Calculated properties

r2SCAN gives a F_O center (site 8 of 8) in monoclinic MgSn3Zn4O8 (Pm) (1-in-16 replacement) a net spin magnetisation per cell of 0.999 μB and a highest spin moment of any atom of 0.043 μB.
rev-vdW-DF2 gives a Pd_Ga center in beta-gallium selenide (1-in-16 replacement) (remark: doubtful: the moment doesn't fit the electron count, so bands are partly filled on this k-mesh) a net spin magnetisation per cell of 0.556 μB and a highest spin moment of any atom of 0.195 μB.
HSE06 predicts that the (001) surface of WIrCo2 (Cmcm) (8.3 Å film) has a total magnetic moment per atom of 0.7 μ_B/atom.
r2SCAN+SOC predicts that Cu substituting for Ga in BaAu2GaGe (Cmme) (1 in 6) (remark: doubtful: it includes the strain energy of another functional's geometry) has a ΔE_sub of 0.9 eV.
r2SCAN+rVV10+SOC gives an Ag_Cu center (site 1 of 2) in tetragonal NiCu6Zn (P4/mmm) (1-in-24 replacement) (remark: doubtful: it includes the strain energy of another functional's geometry) a ΔE_sub of 0.6 eV.
r2SCAN+D4 predicts that Cl substituting for Se in BaAg2SiSe2Te2 (Fmm2) (1 in 8) (remark: doubtful) has a ΔE_sub of 0.3 eV.
AM05 gives a P_S center (next to 3 Bi) in monoclinic ScBiS3 (P21/m) (1-in-24 replacement) a net spin magnetisation per cell of 1.001 μB and a highest spin moment of any atom of 0.285 μB.
r2SCAN predicts that orthorhombic CoCuInSb (Pmn21) has a formation enthalpy of 0.1 eV atom⁻¹.